As1 Bi1 O1 Sr4 in I4mm, No. 107, gap: HSE06, wavelength: 589, thickness: 500 / r²SCAN with spin-orbit coupling, by independent particles and with the shift to HSE06's gap, at long wavelengths / index of refraction n(λ → ∞) at the independent-particle level with spin-orbit effects 2.73 / zero-frequency IPA birefringence including spin–orbit interaction 0.076
Mg1 N2 Zr1 in I41/amd, No. 141, gap: HSE06, wavelength: 589, thickness: 500 / r²SCAN with spin-orbit coupling, by independent particles and with the shift to HSE06's gap, at long wavelengths / index of refraction n(λ → ∞) at the independent-particle level with spin-orbit effects 2.72 / zero-frequency IPA birefringence including spin–orbit interaction 0.045